{"formula": "CoP3 skutterudite", "xc": "BLYP", "stiffness matrix element C33 [GPa]": 274, "stiffness matrix element C44 [GPa]": 104, "stiffness matrix element C66 [GPa]": 104}
{"formula": "γ-Ge3N4", "sg": "Fd-3m", "xc": "DFT-HSE06", "stiffness matrix element C33 [GPa]": 420, "stiffness matrix element C44 [GPa]": 248, "stiffness matrix element C66 [GPa]": 248}